First-principles data

monoclinic HfGeO4 [P2/c]; SevenNet-l3i5+D3(BJ) (machine-learned potential); lowest zone-center optical phonon frequency (negative if imaginary): 96.68 cm⁻¹
tetragonal FeNi2 [I4/mmm]; PBE; lowest zone-center optical phonon frequency (negative if imaginary): 171.9 cm⁻¹
Ca3PbF8 [Pm-3m]; PBEsol+D3; lowest zone-center optical phonon frequency (negative if imaginary): 112.7 cm⁻¹
tetragonal MoNi [P4/mmm]; MACE-MPA-0 (machine-learned potential); lowest zone-center optical phonon frequency (negative if imaginary): 66.77 cm⁻¹
2H delafossite CuInO2; PET-OMAD-S (machine-learned potential); lowest zone-center optical phonon frequency (negative if imaginary): 26.86 cm⁻¹
tetragonal TaSiC2 [P-4m2]; PBE; lowest zone-center optical phonon frequency (negative if imaginary): 191.2 cm⁻¹
α-Ga2O3 [R-3c], +1% biaxial strain in the (0001) plane; PBEsol; lowest zone-center optical phonon frequency (negative if imaginary): 148.6 cm⁻¹
trigonal In3Al2BN6 [P31m], ε_[0001] = -0.5%, uniaxial; PBE; lowest zone-center optical phonon frequency (negative if imaginary): 137.4 cm⁻¹
cubic Laves phase CaPd2, at p = 3 GPa; r2SCAN; lowest zone-center optical phonon frequency (negative if imaginary): 66.10 cm⁻¹
PbHCl [P63/mmc]; PET-OMAD-S (machine-learned potential); lowest zone-center optical phonon frequency (negative if imaginary): 30.60 cm⁻¹
CoNi2Cu2 [I4/mmm]; MACE-MPA-0 (machine-learned potential); lowest zone-center optical phonon frequency (negative if imaginary): 108.3 cm⁻¹
Ti2TaCo6Pt3 [Pmm2]; PET-OMat-S (machine-learned potential); lowest zone-center optical phonon frequency (negative if imaginary): 83.19 cm⁻¹
rutile SnO2, -1% isotropic strain within the (001) plane; PBE; lowest zone-center optical phonon frequency (negative if imaginary): 100.7 cm⁻¹
Cd3InAlO6 [R3m]; SevenNet-0 (machine-learned potential); lowest zone-center optical phonon frequency (negative if imaginary): -136.1 cm⁻¹
tetragonal K2MgF2Cl2 [I4/mmm]; PET-MAD-S 1.6 (machine-learned potential); lowest zone-center optical phonon frequency (negative if imaginary): -45.50 cm⁻¹
PtTe2 [P-3m1]; r²SCAN+D3(BJ); lowest zone-center optical phonon frequency (negative if imaginary): 105.2 cm⁻¹
trigonal Y2O3 [P-3m1], in the unit cell of La2O3; PBE; lowest zone-center optical phonon frequency (negative if imaginary): -92.18 cm⁻¹; orientationally averaged electronic relative permittivity εr,∞: 4.459 [measured: unstrained Y2O3 (Ia-3): electronic permittivity = 3.64]
cubic YB6 [Pm-3m], in the unit cell of LaB6; r2SCAN; lowest zone-center optical phonon frequency (negative if imaginary): 88.11 cm⁻¹
orthorhombic Sc2AlN3 [Immm]; CHGNet 0.3.0+D3(BJ) (machine-learned potential); lowest zone-center optical phonon frequency (negative if imaginary): 188.1 cm⁻¹
rhombohedral InAlO3 [R32]; MACE-MPA-0 (machine-learned potential); lowest zone-center optical phonon frequency (negative if imaginary): 148.3 cm⁻¹
GaS, ultrathin sheet, in the unit cell of GaSe; LDA; lowest zone-center optical phonon frequency (negative if imaginary): 67.14 cm⁻¹
rhombohedral Li2NbAsO6 [R3]; PBEsol; lowest zone-center optical phonon frequency (negative if imaginary): 162.5 cm⁻¹
monoclinic Pt3Zn3Sn2 [Pm]; PET-OMat-S (machine-learned potential); lowest zone-center optical phonon frequency (negative if imaginary): 48.64 cm⁻¹
ZnAg2Ge [Fm-3m]; SevenNet-l3i5 (machine-learned potential); lowest zone-center optical phonon frequency (negative if imaginary): 65.92 cm⁻¹
SrNbAsS6 [P312]; SevenNet-0 (machine-learned potential); lowest zone-center optical phonon frequency (negative if imaginary): -66.36 cm⁻¹
In8Te2Se5S [P3m1]; PET-MAD-S 1.6+D3(BJ) (machine-learned potential); lowest zone-center optical phonon frequency (negative if imaginary): 11.58 cm⁻¹
orthorhombic HfTaTiN3 [Imm2]; SevenNet-0 (machine-learned potential); lowest zone-center optical phonon frequency (negative if imaginary): -49.21 cm⁻¹
TiSiC2 [P63mc]; PET-OMAD-S (machine-learned potential); lowest zone-center optical phonon frequency (negative if imaginary): 100.0 cm⁻¹
Ge2BiSbS5 [Cm]; PET-OMat-S (machine-learned potential); lowest zone-center optical phonon frequency (negative if imaginary): -110.8 cm⁻¹
trigonal ordered ScIn0.5Ga0.5O3 [P-3m1]; MACE-MPA-0+D3(BJ) (machine-learned potential); lowest zone-center optical phonon frequency (negative if imaginary): 46.34 cm⁻¹
hexagonal Ti [P6/mmm]; rVV10; lowest zone-center optical phonon frequency (negative if imaginary): 133.0 cm⁻¹
MgSc2GeO6 [P21/c], at 15 GPa; r2SCAN; lowest zone-center optical phonon frequency (negative if imaginary): 121.7 cm⁻¹; orientationally averaged electronic relative permittivity εr,∞: 4.211; long-wavelength index of refraction (isotropic average): 2.052